1. orthorhombic Al7As5Sb2 [Imm2]: vdW-DF (remark: doubtful: it includes the strain energy of another functional's geometry) formation energy -0.5 eV per atom
2. orthorhombic Cs3K2RbS6 (cesium potassium rubidium sulfide) [Imm2]: PBEsol formation energy -1.0 eV per atom
3. triclinic Pb6SSe4Te [P1], neutral S_Pb defect (next to 6 Se), simulation box of 36 atoms: PBEsol (remark: doubtful: it relaxed to a cell whose proportions differ from the given one's by over 8%) net spin moment of the cell 0.667 μB, largest spin moment on one atom 0.193 μB
4. Zr2VCN2 [P3m1], Fe substituting for V, 1 in 4: r2SCAN density of states within about 0.4 eV of the Fermi level 0.271 states/eV per atom, spin polarisation near the Fermi level 1.41 %, net spin moment of the cell 3.612 μB, largest spin moment on one atom 2.465 μB
5. trigonal indium antimonide [P3m1], Ir_In defect, 1 out of 18: r2SCAN (remark: doubtful) substitution energy 1.8 eV
6. rhombohedral intermetallic Ta6Ru7(10-11) [R-3m], d_slab = 8.7 Å: HSE06 (remark: doubtful: it includes the strain energy of another functional's geometry) surface energy 2.6 J/m²
7. tetragonal intermetallic ZrPd3(100) [I4/mmm], d_slab = 4.0 Å: PBEsol work function 4.5 eV
8. rhombohedral In2NiGeO6 [R3], Fe_Ge defect, 1 out of 4: HISS computed widest gap near the Fermi level 3.006 eV, computed gap between filled and empty levels 0.000 eV, net spin moment of the cell 12 μB, largest spin moment on one atom 4.037 μB